DFT results

When cubic ScN is calculated with r²SCAN, the G is 169 GPa and the Young's modulus E is 401 GPa.
We ran r2SCAN+U on MoSmO₃ in Pnma (remark: 4f moments left out) and found that its magnetic moment is 0.00 μB/atom.